With r2SCAN+rVV10, we obtain for a freestanding HfO$_2$ membrane with (101) faces and 8 cation layers, derived from the polar oIII polymorph (Pca2_1) (polar axis along c, 1 O replaced by NH on each surface per 36 Å² cell) (remark: not checked against measurements; it may have no barrier to the lower form; only metastable) a mean bond length in cation layer 1 (counted from the polarization's positive face) of 2.068 Å, a mean bond length in cation layer 2 (counted from the polarization's positive face) of 2.129 Å, a mean bond length in cation layer 3 (counted from the polarization's positive face) of 2.124 Å, a mean bond length in cation layer 4 (counted from the polarization's positive face) of 2.120 Å, a mean bond length in cation layer 5 (counted from the polarization's positive face) of 2.121 Å and a mean bond length in cation layer 6 (counted from the polarization's positive face) of 2.128 Å.

Calculations on an M-phase (P21/c) ZrO$_2$ (001) film with 6 layers of metal ions and vacuum on both sides (27 Å² surface cell, 2 HF added to each of the top and bottom faces) with r2SCAN+rVV10 (remark: not checked against measurements) yield a mean bond length in cation layer 1 (counted from the surface, mean of both faces) of 2.121 Å, a mean bond length in cation layer 2 (counted from the surface, mean of both faces) of 2.145 Å and a mean bond length in cation layer 3 (counted from the surface, mean of both faces) of 2.144 Å.

Calculations on a free-standing α-Al$_2$O$_3$(10-10) slab (corundum, R-3c) with 12 cation layers (H$_2$O adsorbed on both surfaces at 6 per 62 Å² each, indexed to lattice parameters 4.8, 4.8 and 13.0 Å) with r2SCAN+rVV10 (remark: not checked against measurements) yield a mean bond length in cation layer 1 (counted from the surface, mean of both faces) of 1.895 Å, a mean bond length in cation layer 2 (counted from the surface, mean of both faces) of 1.887 Å, a mean bond length in cation layer 3 (counted from the surface, mean of both faces) of 1.899 Å, a mean bond length in cation layer 4 (counted from the surface, mean of both faces) of 1.899 Å, a mean bond length in cation layer 5 (counted from the surface, mean of both faces) of 1.899 Å and a mean bond length in cation layer 6 (counted from the surface, mean of both faces) of 1.898 Å.

Calculations on a free-standing (010) film of 6 cation layers cut from polar orthorhombic (Pca21) Hf0.5Zr0.5O2 (polar axis c, Hf and Zr in alternate planes, with 2 × (O replaced by 2 F) on each face per 27 Å² cell) with r2SCAN+rVV10 (remark: not checked against measurements; it may have no barrier to the lower form; only metastable) yield a mean bond length in cation layer 1 (counted from the surface, mean of both faces) of 2.102 Å, a mean bond length in cation layer 2 (counted from the surface, mean of both faces) of 2.135 Å and a mean bond length in cation layer 3 (counted from the surface, mean of both faces) of 2.132 Å.

With r2SCAN+rVV10, we obtain for a freestanding anatase (I41/amd) TiO$_2$ (001) slab with 6 cation layers ((2×2) cell, 6 H$_2$O(ads)/57 Å² on each side) (remark: not checked against measurements; some molecules are loosely bound and turn easily; sensitive to the arrangement of H) a mean bond length in cation layer 1 (counted from the face with the higher vacuum level) of 1.942 Å, a mean bond length in cation layer 2 (counted from the face with the higher vacuum level) of 1.947 Å, a mean bond length in cation layer 3 (counted from the face with the higher vacuum level) of 1.944 Å, a mean bond length in cation layer 4 (counted from the face with the higher vacuum level) of 1.944 Å, a mean bond length in cation layer 5 (counted from the face with the higher vacuum level) of 1.946 Å and a mean bond length in cation layer 6 (counted from the face with the higher vacuum level) of 1.938 Å.